Calculated properties

Formula & Symmetry & System & Functional & Remark & Result \\
\hline
VW2Si6 & I4/mmm & (110) surface, 4.5 Å film & optB88-vdW & - & density of states within about 0.2 eV of the Fermi level 0.827 states/eV per atom \\
CsNa5Bi2 & P3m1 & neutral Na-on-Bi antisite (11-fold site), 32-atom cell, from the pure elements & r²SCAN & doubtful: it includes the strain energy of another functional's geometry & formation energy 2.78 eV \\
SrAg2Al2 & I4/mmm & (100) surface, 4.3 Å film & rev-vdW-DF2 & doubtful: it includes the strain energy of another functional's geometry & surface energy 1.01 J/m² \\
Fe2P2O7 (iron(II) diphosphate) & #12 & (010) surface plane, 4.0 Å slab & r²SCAN & - & net magnetic moment 0.73 μB per atom \\
(010) CdPb2S2Se surface & #1 & 8.4 Å slab & PBEsol & - & electron affinity 3.81 eV \\
Zr2Sr2Sb2OF2 & #139 & neutral interstitial F (F_i), simulation box of 36 atoms & r²SCAN+SOC & - & density of states within about 0.4 eV of the Fermi level 0.264 states/eV per atom \\
SnGeS3 & #14 & S-site Br (BrS) (site 2 of 3), 1 out of 24 & r²SCAN+rVV10 & - & lattice constant a 7.316 Å; lattice constant b 10.02 Å; lattice constant c 7.000 Å; mean distance from the doped site to its 2 nearest neighbours 2.668 Å; change in volume per atom 1.557 % \\
Sc4P3Se & #221 & - & MS2 & - & volume 19.1 Å³ per atom \\
CuMoO4 (cupric molybdate) & #63 & - & r²SCAN & - & largest spin moment on one atom 0.709 μB \\
Sn2VTi2S10 & #12 & freestanding sheet, 2 layers thick & r²SCAN+D3(BJ) & - & cleavage energy 0.36 J/m² \\
Cs2AsP2 & C2/m & - & PBEsol+D3(BJ) & - & hole mass (harmonic mean over directions) 0.579 m_e \\
KHgTlTe & F-43m & - & HSE06 & - & calculated smallest direct gap 1.729 eV \\
MgCdTe2 & Pmn21 & (110) surface, 11.9 Å film & r²SCAN & - & ionization potential 5.82 eV \\
Rh9MoTa2 & #123 & neutral Ta-site vacancy (VTa), simulation box of 48 atoms & r²SCAN & - & density of states within about 0.4 eV of the Fermi level 0.649 states/eV per atom \\
Cs3GeF7 & #127 & Cs-site K (KCs) (10-fold site), 8.33% K doping & HSE06 & - & lattice constant a 8.479 Å; lattice constant c 6.220 Å; mean distance from the doped site to its 10 nearest neighbours 3.062 Å; change in volume per atom -1.771 % \\
PtNbHfS6 & #156 & - & r²SCAN+D3(BJ) & - & lattice constant a 3.517 Å; lattice constant c 16.98 Å \\
NbHfPb2O6 & #225 & - & PBEsol & - & formation energy -2.35 eV per atom \\
YNi2GeP & I4mm & As substituting for Ge, 1 in 5 & PBEsol & - & density of states within about 0.4 eV of the Fermi level 0.482 states/eV per atom \\
Y2Sc6O & Fm-3m & F substituting for O, 1 in 4 & r²SCAN & - & density of states within about 0.4 eV of the Fermi level 1.425 states/eV per atom \\
NbTaBa4Li6N8 & #5 & - & HSE06 & - & calculated band gap 3.44 eV \\
SnSc4GeN & #63 & - & BEEF-vdW & - & density of states within about 0.4 eV of the Fermi level 0.678 states/eV per atom \\
(100) Ni4CaGe6 surface & #121 & 9.4 Å slab & TM & - & work function 4.42 eV \\
hexagonal gadolinium sesquioxide & - & Gd-site Mo (MoGd), 1 out of 12 & r²SCAN & - & net spin moment of the cell 80 μB; largest spin moment on one atom 6.765 μB \\
Cu4GdYb & #119 & - & PBEsol+SOC & 4f moments left out & density of states within about 0.4 eV of the Fermi level 0.935 states/eV per atom; largest spin moment on one atom 6.768 μB; largest orbital moment on one atom, in size 0.084 μB \\